Calculated properties

CuAl2-type CuIn2 (space group I4/mcm)
functional: MS-B86bl
electronic density of states near the Fermi level (within about 0.2 eV): 0.378 states/eV per atom

Y2S3 (space group Fddd), at the lattice parameters of Sc2S3
functional: r2SCAN
wavenumber of the lowest-lying optical phonon at the Brillouin zone centre (negative if imaginary): 51.29 cm-1
relative permittivity ε_r (electronic contribution, averaged over directions): 6.709
mean long-wavelength refractive index: 2.590
measured: unstrained Y2S3 (P21/m): refractive index = 2.61 (at 589 nm)

AgCdHgGaTe4 (space group I-4)
functional: AM05
energy relative to the composition-weighted average of AgCd2GaTe4 and AgHg2GaTe4 in their I-42m forms: 1.051 meV atom⁻¹

Y2O2BrI (space group P4mm), [110], [001] shear strain component = +6.75%
functional: MACE-MPA-0+D3(BJ) (machine-learned potential)
remark: doubtful: it relaxed to a cell whose proportions differ from the given one's by over 8%
wavenumber of the lowest-lying optical phonon at the Brillouin zone centre (negative if imaginary): 71.40 cm-1

Al3P2As (space group Imm2)
functional: PBEsol
harmonic average of the effective mass of holes over crystal directions: 0.352 mₑ
shear modulus (VRH average): 43.84 GPa
modulus of elasticity (Hill average): 111.6 GPa
ν (Hill average): 0.273
empirically estimated Vickers hardness: 6.619 GPa

CaAuPdGe2 (space group I-4m2)
functional: optB88-vdW
electronic density of states near the Fermi level (within about 0.2 eV): 0.449 states/eV per atom

AlSb (space group P42/mnm)
functional: r2SCAN
calculated minimum direct band gap: 1.297 eV
measured: AlSb (F-43m): smallest direct gap = 2.22 eV (300 K)

Al2Ga3InP6 (space group Pmm2)
functional: HSE06
calculated minimum direct band gap: 2.094 eV

La4Lu3ScO12 (space group P-1)
functional: HSE06
highest Γ-point phonon frequency of the simulation cell: 646.6 cm-1
energy relative to the composition-weighted average of LaLuO3 and LaScO3 in their Pnma forms: 6.697 meV atom⁻¹

PtKRbH2 (space group R3m)
functional: LDA
conduction-band effective mass: 0.65 mₑ

TaRe3 (space group P2/m)
functional: PET-MAD-S 1.6 (machine-learned potential)
shear modulus (VRH average): 91.57 GPa
modulus of elasticity (Hill average): 242.7 GPa
ν (Hill average): 0.325
longitudinal acoustic velocity (polycrystalline average): 4.216 km/s
transverse acoustic velocity v_T in polycrystalline form: 2.146 km/s
elastic Debye temperature θ_D: 287.5 K

GaP (space group P-6m2)
functional: PBEsol
bulk elastic modulus: 85 GPa
measured: GaP (cubic, F-43m): bulk modulus = 89 GPa